Calculated properties

DFT (LDA) run on SnSeTe, 2D sheet, +3% biaxial strain in its plane finished: calculated E_gap = 0.00 eV
DFT-r2SCAN run on Ge5Si8C in R3m, no. 160 finished: density of states within about 0.4 eV of the Fermi energy = 0.051 states/eV per atom